Task: estimate the r²SCAN+D3(BJ) result for orthorhombic MgCd2S3 (100) [Cmc2_1, No. 36] (12.2 Å film).
Answer: surface energy 0.58 J/m2

Q: What does hybrid DFT (HSE06) give for tetragonal MnFe2PdNi2 (110) [P4mm, No. 99] (3.7 Å film)?
A: The work function is 4.23 eV.

Task: estimate the PBEsol+DMFT result for W_Ti in tausonite (SrTiO3) (1 in 8).
Answer: largest lasting moment of a d shell in the paramagnet 0.098 μB and largest instantaneous moment of a d shell 1.199 μB

Task: estimate the r²SCAN+SOC result for monoclinic Y6ZnSe5 (010) [C2/m, No. 12] (6.1 Å film) (remark: doubtful: it includes the strain energy of another functional's geometry).
Answer: surface energy 0.96 J/m2

Task: estimate the DFT (r2SCAN) result for V_Pd⁰ (site 1 of 4) in triclinic Pt2Pd8Sn [P-1, No. 2] (33-atom cell).
Answer: density of states within about 0.4 eV of the Fermi level 1.065 states/eV per atom

Task: estimate the DFT (r2SCAN) result for monoclinic RuBiAs [P2_1/c, No. 14].
Answer: formation energy -0.14 eV/atom

Q: What does HISS give for Al substituting for B in BaAg2BSe4 [I-42m] (1 in 4)?
A: The density of states within about 0.4 eV of the Fermi level is 0.282 states/eV per atom.

Q: What does DFT (r2SCAN) give for orthorhombic Mn6Rh5Pd (010) [Cmmm, No. 65] (6.4 Å film)?
A: The net magnetic moment is 2.29 μB/atom.

Task: estimate the SevenNet-l3i5 (machine-learned potential) result for tetragonal In2BSb3 (100) [I-4m2, No. 119] (4.2 Å film).
Answer: surface energy 0.31 J/m2

Task: estimate the DFT (r2SCAN) result for monoclinic FeSbSe (010) [P2_1/c, No. 14] (6.0 Å film).
Answer: ionization energy 4.91 eV

Task: estimate the BLYP result for orthorhombic Au2SnBi [Pmmn, No. 59].
Answer: density of states within about 0.2 eV of the Fermi level 0.417 states/eV per atom

Q: What does DFT-PBEsol give for tetragonal BeCdSe2 (110) [I-42d, No. 122] (8.0 Å film)?
A: The ionization energy is 5.93 eV.

Task: estimate the PBEsol+DMFT result for rhombohedral HfZr3MoC5 [R3m, No. 160].
Answer: largest lasting moment of a d shell in the paramagnet 0.131 μB and largest instantaneous moment of a d shell 1.751 μB

Q: What does DFT-PBEsol give for In_Zn⁰ (4-fold site) in tetragonal La2Zn3InAl4 [P-4m2, No. 115] (30-atom cell) (remark: doubtful)?
A: The density of states within about 0.4 eV of the Fermi level is 0.274 states/eV per atom.

Q: What does DFT-PBEsol give for Sn_Si (next to 4 Hf and 4 Si) in monoclinic HfSi2 [C2/c, No. 15] (1 in 20)?
A: The substitution energy is 0.91 eV.

Q: What does PET-MAD-S 1.6 (machine-learned potential) give for V_Al⁰ in rhombohedral Ti7Al6 [R-3m, No. 166] (52-atom cell, Ti-rich)?
A: The formation energy is 1.02 eV.